Relaxed structures from a DFT study of the ligand transfer Cl* + H(Me2amd) → Me2amd* + HCl (Me2amd = N,N'-dimethylacetamidinate), which hands Me2amd to a top Co atom (originally bonded to 5 Cl) on CoCl2(10-14)

They can include metastable forms and reference structures, such as a clean host or a free molecule. Learned potentials proposed many of the starting structures, and made any amorphous part.

A slab (C4Cl48Co24H10N2, net moment 72 μB), relaxed in r2SCAN+rVV10 with the first 18 atoms held:
88
Lattice="12.6963 0 0 4.9352 11.6979 0 0 0 27.5" pbc="T T F"
Cl 12.586 0.162 6.004
Cl 2.826 2.115 6
Cl 5.766 4.064 6.002
Cl 8.706 6.013 6.003
Cl 11.646 7.96 6.004
Cl 14.584 9.909 6.005
Cl 7.898 0.851 6.411
Cl 10.836 2.801 6.411
Cl 13.774 4.753 6.413
Cl 4.016 6.702 6.414
Cl 6.955 8.65 6.414
Cl 9.894 10.598 6.411
Co 10.335 0.365 6.519
Co 13.272 2.317 6.518
Co 3.514 4.268 6.518
Co 6.454 6.216 6.52
Co 9.395 8.165 6.52
Co 12.332 10.114 6.519
Co 7.796 1.008 8.817
Co 10.734 2.955 8.822
Co 13.67 4.904 8.819
Co 3.912 6.871 8.828
Co 6.846 8.813 8.84
Co 9.78 10.76 8.824
Cl 10.2 0.575 8.857
Cl 5.414 1.41 8.864
Cl 13.135 2.521 8.856
Cl 8.35 3.362 8.873
Cl 3.379 4.482 8.853
Cl 11.286 5.308 8.873
Cl 6.313 6.433 8.857
Cl 14.224 7.255 8.871
Cl 9.248 8.378 8.857
Cl 4.472 9.222 8.905
Cl 12.188 10.325 8.853
Cl 7.394 11.157 8.895
Cl 7.733 1.108 11.262
Co 5.361 1.504 11.308
Cl 2.981 1.951 11.256
Cl 10.666 3.056 11.265
Co 8.294 3.456 11.315
Cl 5.902 3.901 11.299
Cl 13.602 4.995 11.264
Co 11.222 5.394 11.315
Cl 8.819 5.841 11.304
Cl 3.848 6.956 11.274
Co 14.157 7.332 11.315
Cl 11.739 7.771 11.303
Cl 6.785 8.902 11.302
Cl 14.666 9.702 11.27
Cl 9.726 10.854 11.268
Co 7.329 11.27 11.345
Co 4.396 9.326 11.359
Cl 4.958 11.663 11.463
Co 2.807 2.174 13.574
Co 5.757 4.103 13.632
Co 8.684 6.058 13.631
Co 11.632 7.985 13.638
Co 14.549 9.955 13.59
Cl 5.276 1.682 13.724
Cl 14.028 7.475 13.729
Cl 10.219 0.465 13.841
Cl 8.199 3.619 13.755
Cl 11.11 5.539 13.75
Cl 4.208 9.384 13.793
Cl 7.339 11.451 13.766
Cl 13.262 2.464 13.919
Co 12.631 0.124 14.035
Cl 3.52 4.305 14.179
Cl 6.442 6.256 14.181
Cl 9.386 8.192 14.197
Cl 12.321 10.126 14.197
H 11.004 1.637 15.563
H 5.906 9.851 15.873
N 0.075 0.027 16.039
N 11.459 1.861 16.441
H 10.365 3.604 16.476
C 5.868 10.673 16.584
H 12.092 3.853 16.744
H 6.896 11.015 16.741
C 12.43 1.025 16.823
C 11.247 3.194 16.963
H 5.475 10.28 17.525
H 11.07 3.18 18.04
C 13.083 1.325 18.136
H 13.62 2.273 18.052
H 1.094 0.557 18.426
H 12.339 1.443 18.925

A slab (C4Cl48Co24H10N2, net moment 72 μB), relaxed in r2SCAN+rVV10 with the first 18 atoms held:
88
Lattice="12.6963 0 0 4.9352 11.6979 0 0 0 27.5" pbc="T T F"
Cl 12.586 0.162 6.004
Cl 2.826 2.115 6
Cl 5.766 4.064 6.002
Cl 8.706 6.013 6.003
Cl 11.646 7.96 6.004
Cl 14.584 9.909 6.005
Cl 7.898 0.851 6.411
Cl 10.836 2.801 6.411
Cl 13.774 4.753 6.413
Cl 4.016 6.702 6.414
Cl 6.955 8.65 6.414
Cl 9.894 10.598 6.411
Co 10.335 0.365 6.519
Co 13.272 2.317 6.518
Co 3.514 4.268 6.518
Co 6.454 6.216 6.52
Co 9.395 8.165 6.52
Co 12.332 10.114 6.519
Co 7.796 1.008 8.82
Co 10.736 2.951 8.826
Co 13.672 4.898 8.821
Co 3.914 6.873 8.824
Co 6.847 8.814 8.841
Co 9.777 10.766 8.823
Cl 10.201 0.573 8.858
Cl 5.414 1.417 8.87
Cl 13.136 2.516 8.857
Cl 8.353 3.36 8.877
Cl 3.379 4.481 8.853
Cl 11.288 5.304 8.876
Cl 6.314 6.431 8.856
Cl 14.223 7.253 8.866
Cl 9.249 8.381 8.856
Cl 4.474 9.227 8.9
Cl 12.186 10.327 8.851
Cl 7.39 11.163 8.902
Cl 14.669 9.714 11.25
Cl 7.737 1.105 11.267
Co 5.358 1.508 11.313
Cl 2.969 1.957 11.289
Cl 10.672 3.049 11.271
Co 8.298 3.453 11.319
Cl 5.901 3.899 11.301
Cl 13.605 4.988 11.265
Co 11.226 5.391 11.317
Cl 8.824 5.839 11.308
Cl 3.849 6.956 11.263
Co 14.161 7.331 11.301
Cl 11.748 7.774 11.297
Cl 6.787 8.896 11.294
Cl 9.733 10.859 11.26
Co 4.401 9.332 11.352
Co 7.323 11.27 11.35
Cl 4.959 11.654 11.535
Co 14.565 9.972 13.548
Co 2.832 2.156 13.615
Co 5.771 4.1 13.636
Co 8.703 6.04 13.643
Co 11.637 7.969 13.633
Cl 5.29 1.677 13.735
Cl 8.202 3.612 13.745
Cl 11.125 5.538 13.743
Cl 14.038 7.469 13.711
Cl 7.394 11.412 13.746
Cl 4.205 9.344 13.78
Cl 10.275 0.439 14.03
Co 12.681 0.06 14.188
Cl 13.312 2.363 14.158
Cl 3.532 4.305 14.182
Cl 6.46 6.25 14.198
Cl 9.398 8.186 14.198
Cl 12.345 10.115 14.21
H 15.518 11.046 15.938
N 5.215 11.387 16.165
H 1.844 1.051 16.275
H 7.296 11.084 16.541
H 15.36 8.355 16.613
N 15.897 10.401 16.626
C 1.562 0.106 16.735
H 14.037 9.521 16.748
C 4.51 10.527 16.867
C 15.056 9.305 17.063
H 4.806 8.615 17.734
H 1.485 0.275 17.811
C 5.078 9.652 17.94
H 6.159 9.719 17.983
H 15.064 9.205 18.149
H 4.663 9.909 18.918

A slab (C4Cl48Co24H10N2, net moment 72 μB), relaxed in r2SCAN+rVV10 with the first 18 atoms held:
88
Lattice="12.6963 0 0 4.9352 11.6979 0 0 0 27.5" pbc="T T F"
Cl 12.586 0.162 6.004
Cl 2.826 2.115 6
Cl 5.766 4.064 6.002
Cl 8.706 6.013 6.003
Cl 11.646 7.96 6.004
Cl 14.584 9.909 6.005
Cl 7.898 0.851 6.411
Cl 10.836 2.801 6.411
Cl 13.774 4.753 6.413
Cl 4.016 6.702 6.414
Cl 6.955 8.65 6.414
Cl 9.894 10.598 6.411
Co 10.335 0.365 6.519
Co 13.272 2.317 6.518
Co 3.514 4.268 6.518
Co 6.454 6.216 6.52
Co 9.395 8.165 6.52
Co 12.332 10.114 6.519
Co 7.795 1.006 8.82
Co 10.732 2.954 8.819
Co 13.67 4.922 8.827
Co 3.908 6.863 8.842
Co 6.841 8.812 8.826
Co 9.794 10.754 8.819
Cl 10.195 0.572 8.857
Cl 5.412 1.411 8.873
Cl 13.137 2.533 8.853
Cl 8.348 3.359 8.873
Cl 3.375 4.483 8.856
Cl 11.284 5.306 8.87
Cl 6.309 6.429 8.857
Cl 14.23 7.273 8.904
Cl 9.249 8.374 8.854
Cl 4.454 9.208 8.895
Cl 12.198 10.323 8.857
Cl 7.412 11.159 8.865
Cl 0.043 0.005 11.255
Cl 7.729 1.107 11.265
Co 5.358 1.503 11.316
Cl 2.966 1.952 11.3
Cl 10.663 3.047 11.264
Co 8.283 3.445 11.315
Cl 5.881 3.89 11.305
Cl 13.604 5.006 11.272
Co 11.219 5.385 11.313
Cl 8.801 5.823 11.302
Cl 3.847 6.957 11.303
Cl 11.73 7.753 11.273
Cl 6.787 8.907 11.268
Co 4.388 9.325 11.344
Cl 9.731 10.855 11.262
Co 7.359 11.254 11.308
Co 14.153 7.379 11.357
Cl 14.713 9.717 11.466
Co 12.55 0.219 13.572
Co 2.807 2.142 13.632
Co 5.737 4.097 13.633
Co 8.676 6.031 13.636
Co 11.601 7.987 13.596
Cl 11.086 5.524 13.731
Cl 7.272 11.429 13.725
Cl 5.263 1.663 13.753
Cl 8.17 3.592 13.753
Cl 13.97 7.433 13.788
Cl 4.404 9.504 13.766
Cl 10.307 0.509 13.912
Cl 12.205 10.195 13.857
Co 14.621 9.864 14.036
Cl 13.265 2.347 14.18
Cl 3.497 4.291 14.189
Cl 6.429 6.237 14.192
Cl 9.364 8.172 14.187
H 12.993 11.365 15.576
H 15.652 7.886 15.882
N 14.775 9.769 16.037
H 7.373 1.603 16.534
N 13.454 11.593 16.45
C 15.636 8.718 16.581
H 9.102 1.906 16.729
H 3.973 9.054 16.71
C 14.434 10.765 16.824
C 8.287 1.221 16.982
H 15.26 8.344 17.537
H 10.571 0.375 18.104
H 8.157 1.199 18.065
C 15.093 11.063 18.135
H 15.897 10.37 18.353
H 14.367 11.035 18.95

A slab (C4Cl48Co24H10N2, net moment 72 μB), relaxed in r2SCAN+rVV10 with the first 18 atoms held:
88
Lattice="12.6963 0 0 4.9352 11.6979 0 0 0 27.5" pbc="T T F"
Cl 12.586 0.162 6.004
Cl 2.826 2.115 6
Cl 5.766 4.064 6.002
Cl 8.706 6.013 6.003
Cl 11.646 7.96 6.004
Cl 14.584 9.909 6.005
Cl 7.898 0.851 6.411
Cl 10.836 2.801 6.411
Cl 13.774 4.753 6.413
Cl 4.016 6.702 6.414
Cl 6.955 8.65 6.414
Cl 9.894 10.598 6.411
Co 10.335 0.365 6.519
Co 13.272 2.317 6.518
Co 3.514 4.268 6.518
Co 6.454 6.216 6.52
Co 9.395 8.165 6.52
Co 12.332 10.114 6.519
Co 7.797 1.002 8.824
Co 10.734 2.955 8.821
Co 13.668 4.924 8.824
Co 3.908 6.865 8.838
Co 6.838 8.814 8.825
Co 9.794 10.752 8.821
Cl 10.197 0.571 8.857
Cl 5.414 1.407 8.871
Cl 13.136 2.534 8.853
Cl 8.351 3.356 8.871
Cl 3.373 4.484 8.855
Cl 11.284 5.31 8.87
Cl 6.309 6.43 8.856
Cl 14.229 7.278 8.893
Cl 9.248 8.375 8.854
Cl 4.452 9.212 8.897
Cl 12.198 10.32 8.857
Cl 7.412 11.161 8.868
Cl 0.035 0.005 11.272
Cl 7.731 1.102 11.267
Co 5.358 1.498 11.313
Cl 2.962 1.949 11.293
Cl 10.667 3.052 11.267
Co 8.287 3.443 11.312
Cl 5.882 3.886 11.29
Cl 13.603 5.011 11.264
Co 11.221 5.397 11.314
Cl 8.806 5.826 11.291
Cl 3.849 6.953 11.293
Co 14.154 7.39 11.336
Cl 11.738 7.771 11.289
Cl 6.784 8.907 11.264
Co 4.382 9.326 11.346
Cl 9.732 10.851 11.266
Co 7.356 11.252 11.312
Cl 14.711 9.716 11.491
Co 12.541 0.212 13.592
Co 2.801 2.131 13.625
Co 5.745 4.075 13.618
Co 8.668 6.033 13.622
Co 11.577 7.996 13.615
Cl 5.252 1.663 13.739
Cl 8.172 3.602 13.74
Cl 11.083 5.545 13.738
Cl 7.269 11.426 13.729
Cl 13.991 7.389 13.765
Cl 4.429 9.481 13.771
Cl 10.309 0.458 13.994
Cl 12.24 10.133 14.046
Co 14.646 9.817 14.104
Cl 13.262 2.35 14.17
Cl 3.496 4.293 14.176
Cl 6.409 6.232 14.163
Cl 9.321 8.181 14.162
H 15.728 7.595 15.355
N 14.78 9.751 16.109
H 13.403 11.31 16.143
H 4.241 5.978 16.336
N 3.295 7.803 16.309
C 15.519 8.939 16.831
C 14.15 10.875 16.801
C 4.186 6.866 16.96
H 14.872 11.661 17.042
H 5.197 7.268 17.065
H 13.648 10.557 17.718
H 3.808 6.572 17.94
C 15.863 9.223 18.263
H 15.91 10.293 18.442
H 4.12 8.778 18.534
H 15.098 8.806 18.924

A slab (C4Cl48Co24H10N2, net moment 72 μB), relaxed in r2SCAN+rVV10 with the first 18 atoms held:
88
Lattice="12.6963 0 0 4.9352 11.6979 0 0 0 27.5" pbc="T T F"
Cl 12.586 0.162 6.004
Cl 2.826 2.115 6
Cl 5.766 4.064 6.002
Cl 8.706 6.013 6.003
Cl 11.646 7.96 6.004
Cl 14.584 9.909 6.005
Cl 7.898 0.851 6.411
Cl 10.836 2.801 6.411
Cl 13.774 4.753 6.413
Cl 4.016 6.702 6.414
Cl 6.955 8.65 6.414
Cl 9.894 10.598 6.411
Co 10.335 0.365 6.519
Co 13.272 2.317 6.518
Co 3.514 4.268 6.518
Co 6.454 6.216 6.52
Co 9.395 8.165 6.52
Co 12.332 10.114 6.519
Co 7.799 1.002 8.825
Co 10.732 2.957 8.821
Co 13.668 4.924 8.825
Co 3.909 6.864 8.842
Co 6.838 8.812 8.824
Co 9.799 10.752 8.819
Cl 10.197 0.57 8.858
Cl 5.417 1.408 8.874
Cl 13.134 2.534 8.852
Cl 8.349 3.356 8.876
Cl 3.373 4.484 8.855
Cl 11.281 5.311 8.874
Cl 6.31 6.43 8.856
Cl 14.23 7.278 8.899
Cl 9.249 8.375 8.853
Cl 4.45 9.213 8.9
Cl 12.202 10.32 8.857
Cl 7.416 11.161 8.864
Cl 0.039 0.009 11.248
Cl 7.735 1.099 11.27
Co 5.362 1.499 11.317
Cl 2.964 1.947 11.294
Cl 10.665 3.048 11.268
Co 8.284 3.445 11.318
Cl 5.881 3.886 11.307
Cl 13.601 5.003 11.261
Co 11.219 5.4 11.315
Cl 8.804 5.828 11.299
Cl 3.855 6.954 11.293
Co 14.154 7.387 11.345
Cl 11.736 7.778 11.286
Cl 6.786 8.908 11.262
Cl 9.742 10.849 11.263
Co 7.366 11.251 11.298
Co 4.382 9.322 11.351
Cl 14.721 9.712 11.534
Co 12.532 0.201 13.546
Co 2.819 2.12 13.629
Co 5.738 4.073 13.641
Co 8.662 6.024 13.632
Co 11.593 7.975 13.611
Cl 5.264 1.649 13.741
Cl 8.176 3.596 13.743
Cl 11.087 5.529 13.73
Cl 13.999 7.374 13.74
Cl 7.287 11.417 13.711
Cl 4.447 9.505 13.779
Cl 10.289 0.447 14.036
Cl 13.26 2.305 14.202
Cl 3.49 4.265 14.199
Cl 6.413 6.221 14.195
Cl 9.338 8.169 14.171
Co 14.635 9.782 14.186
Cl 12.266 10.092 14.163
H 16.123 11.411 15.935
N 14.855 9.364 16.163
H 13 8.431 16.259
H 14.345 7.326 16.549
N 16.564 10.812 16.628
H 0.496 0.457 16.668
C 13.977 8.34 16.729
H 5.954 10.468 16.679
C 15.92 9.668 16.873
C 5.205 11.165 17.063
H 3.568 7.747 17.74
H 13.841 8.48 17.804
C 3.739 8.795 17.974
H 4.802 8.952 18.138
H 5.277 11.212 18.15
H 15.914 9.02 18.909
